Calculated properties

- Mg1 Mo1 O6 Se1 in P6$_{3}$: r2SCAN+U formation energy per atom -1.84 eV per atom
- LiSn2As2 in R-3m: r²SCAN formation energy per atom -0.29 eV per atom
- Ba2 O6 Ta1 Ti1 in Fm$\bar{3}$m: r²SCAN formation energy per atom -3.33 eV per atom
- spinel Ni$_{3}$S$_{4}$: r²SCAN formation energy per atom -0.48 eV per atom; vs experiment: formation enthalpy = -301.2 kJ/mol (298 K)